formula, symmetry, case, theory, remark, result
gaseous SiCl(NMe2)3, -, name: chlorotris(dimethylamino)silane, G0W0@ωB97X-D3(BJ)//ωB97X-D3(BJ), not checked against measurements, "IE of occupied level 14, numbered from the top with degenerate levels merged 20.3 eV; IE of occupied level 15, numbered from the top with degenerate levels merged 21.2 eV; IE of occupied level 16, numbered from the top with degenerate levels merged 22.9 eV; IE of occupied level 17, numbered from the top with degenerate levels merged 24.4 eV; IE of occupied level 18, numbered from the top with degenerate levels merged 27.6 eV; IE of occupied level 19, numbered from the top with degenerate levels merged 28.1 eV"
amorphous In-Ga oxide (In:Ga = 1:2), -, "O atom (bonded to 3 Ga; 3.78 Å from the defect) at an O vacancy (charge +2; the missing O was bonded to 1 In and 2 Ga; nearest metals Ga at 2.4 Å, In at 2.5 Å, Ga at 2.5 Å, In at 3.1 Å and Ga at 3.6 Å)", r²SCAN, such values missed their lab check; a learned potential made the glass; includes a lasting rearrangement of the glass, electric quadrupole coupling constant C_Q of the O-17 nucleus 6.76 MHz; electric-field-gradient (EFG) asymmetry η 0.28
α-Al2O3, R-3c, "Cu–Ca defect pair (Cu_{i}–Ca_{Al}), charge -1, spin 1/2, about C3 symmetry, nucleus: O with 3 Al at 1.78 to 1.85 Å and 1 Ca at 2.47 Å, 1.78 Å from the atom with the most spin, mean of 3 alike", r2SCAN on HSE06 geometries, this charge is never the stable one; in a test radical the isotropic part was over 25% off the all-electron value, ¹⁷O isotropic hyperfine coupling constant -36.4 MHz; uniaxial hyperfine constant b of the oxygen-17 nucleus (A∥ = a + 2b) -3.09 MHz
clean ZrN(100) surface, -, "ordered monolayer of the thiol C8H18S (R-SH → RS* + ½ H2, R = octyl), 4.77 molecules/nm², 1 per cell", rev-vdW-DF2, this kind of calculation missed its lab check, "z_max(molecules) − z_max(uncoated surface), excluding H atoms 11.1 Å"
Al(111) with no preadsorbed species, -, "band of the Al-Cl stretch of Cl bonded to Al (one mode per cell) at the reacting site after the step MoCl5 → MoCl4* + Cl*, A_cell = 1.1 nm²", GGA-PBEsol, such values missed their lab check in r2SCAN+rVV10; the product may have lower forms, wave number (harmonic) 425 cm-1
"S-covered W(110) at a coverage of 10.6 S atoms/nm², starting from the clean surface", -, "removal of one surface atom as W(g), A = 0.85 nm² per surface cell", rev-vdW-DF2//r2SCAN+rVV10, not checked against measurements; an upper bound, "energy required for removal at the least strongly held site found, any ligands being taken from the surface 9.34 eV"
amorphous phase of InGaZnO4 (270 K/ps quench), -, "Zn atom (neighbours O at 1.93, 2.01 and 2.02 Å; H at 1.65 Å; nearest metal Zn at 2.98 Å; 1.65 Å from the defect) at an O vacancy with one H 4.0 Å away (charge +1; as H on metal; the missing O was bonded to 1 In and 2 Zn; the metals nearest to the vacant site are Zn at 1.8 Å, In at 2.2 Å, Zn at 2.3 Å, In at 2.8 Å and Ga at 3.1 Å)", HSE06 on r2SCAN geometries, such values missed their lab check; a learned potential made the glass; includes a lasting rearrangement of the glass, electric quadrupole interaction constant C_Q(⁶⁷Zn) -14.0 MHz; electric-field-gradient (EFG) asymmetry η 0.71
six-coordinated surface site of ScF3(100), -, "ligand transfer F* + HCl → Cl* + HF, which hands Cl to a top Sc atom (originally bonded to 6 F), A = 1.62 nm² per surface cell", r2SCAN+rVV10, this method missed its lab check on barriers; a barrierless path may exist; a higher saddle may lie on the way; a lower path may exist, intrinsic activation energy (relative to the adsorbed reactant) 0.04 eV; transition state energy with respect to the separated reactants -0.35 eV; reverse barrier from the adsorbed products 0.76 eV
bare (111)-oriented platinum surface, -, "surface Pt atom (bonded to 9 Pt, and to Cl of the adsorbate; 0.1 Å above the adsorbate-free surface's top heavy atom) beside intact adsorbed MoO2Cl2, at a coverage of 0.94/nm²", r2SCAN+rVV10, "partly dissociated, with a bond stretched by over 18%", minimum Pt–Pt bond length 2.76 Å; Pt-Pt bond length (max) 2.85 Å; Pt–Cl bond length to the adsorbate 2.34 Å
reaction Sc(Me-amd)Cp2* → ScCp2* + Me-amd* on Sc/Si-terminated ScSi(010) (axes c < a < b), -, "Me-amd: N,N'-dimethylacetamidinate", optB88-vdW//rev-vdW-DF2, the same calculation in rev-vdW-DF2 missed its lab check, apparent activation energy relative to the gas-phase reactant -1.95 eV
P on Si's site near the interface of SiO2 on the polar faces of 4H-SiC, -, "1.4 Å into the 4H-SiC from interface 2, the C face, (000-1), of 4H-SiC against SiO2, at a site bonded to 4 C", HSE, one site in one model; shallow levels aren't counted, stable net charge throughout the forbidden gap of the 4H polytype of SiC 1 e
gas-phase abstraction Rh(acac)(cod) + CH3 → Rh(cyclo[CH2CH2CHCHCH2CHCHCH])(acac) + CH4, -, "acac: acetylacetonate, cod: 1,5-cyclooctadiene", PBE0-D3(BJ)//ωB97X-D3(BJ), the same calculation in ωB97M-V missed its lab check on transition metals' reaction enthalpies, enthalpy change of the reaction at 298 K -68.5 kJ/mol
clean GaP(110), -, "etch step *GaBr + HBr(g) → *GaBr-Br + H (on 1 P), where Br is shared with Ga (HBr splitting its H-Br bond; once the site has reacted with 1 HBr), A = 1.25 nm² per surface cell", ωB97M-V//r2SCAN+rVV10, not checked against measurements, energy of adsorption before the reaction step (negative if bound) -0.64 eV
c-BN, -, "B-site Cr (Cr_{B}), charge -2, spin 5/2, about Td symmetry, nucleus: Cr with 4 N at 1.88 Å, part of the defect and with the most spin", PBEsol on HSE06 geometries, -, net unpaired spin inside the atomic Voronoi polyhedron 3.286 electrons
4H-SiC, -, "Ti–Si defect pair (Ti_{Si}–Si_{C}), 4H polytype, charge +1, C3v symmetry, atom: the defect's Si, with 3 Si and 1 Ti as neighbours", r²SCAN, -, "on-site force constant along the stiffest axis (all other atoms fixed) 21.9 eV/Å²; on-site IFC (intermediate axis, other atoms fixed) 21.7 eV/Å²; on-site force constant along the softest direction (all other atoms fixed) 16.0 eV/Å²"
AlSc, Pm-3m, "freestanding 2.87-nm-thick (100)-oriented thin film, 17-atomic-layer slab, Al termination on both surfaces, 300 K, current ∥ [010], atomic-sphere projection", r²SCAN, -, fraction of the ballistic conductance carried by layer 7 from the top (Al) 0.9 %; fraction of the ballistic conductance carried by layer 8 from the top (Sc) 10.4 %; fraction of the ballistic conductance carried by layer 9 from the top (Al) 0.9 %